Simulation summary

Calculations on RbLiHgTe2 [I-4m2] with DFT-PBEsol yield an average electron effective mass of 0.09 m_0.